Simulation summary

a tunnelling model on HSE06 + SOC run on B impurity with 2 titanium and 4 silicon neighbours in a cavity of the amorphous Ti0.50Si0.50 overlayer contacting the Si substrate (site 1 of wide sample 8) finished: log₁₀(ρc in Ω·cm²) = -8.60
a tunnelling model on HSE06 + SOC run on substitutional gallium on silicon site 1 of the film, surrounded by 2 Ge and 2 Si atoms, in sample 11 of an amorphous Ti0.50(Si,Ge)0.50 contact to Si0.5Ge0.5 finished: log₁₀(ρc in Ω·cm²) = -9.15
a tunnelling model on r2SCAN (VASP, relaxed) run on sulfur dopant replacing silicon at site 1 of atomic plane 2 (coordinated by 4 Si) at the interface between silicon and amorphous Ti0.33Si0.67, sample 1 finished: log₁₀(ρc in Ω·cm²) = -9.38
a tunnelling model on HSE06 + SOC run on indium dopant replacing silicon at site 4 of atomic plane 3 (coordinated by 4 Si) at the interface between silicon and amorphous Ti0.62Si0.38, sample 2 finished: log₁₀(ρc in Ω·cm²) = -8.91